Computed values

Task: estimate the DFT-LDA result for trigonal Zn<sub>2</sub>SSe [P3m1] (pressurized to 1 GPa).
Answer: cell volume per atom 19.8 Å^3/atom

Task: estimate the GGA-PBE result for trigonal NiPO₄ [P3₁21] (remark: doubtful: the gap is so narrow that the bands may be inverted).
Answer: directionally averaged hole effective mass (harmonic mean) 1.805 m_e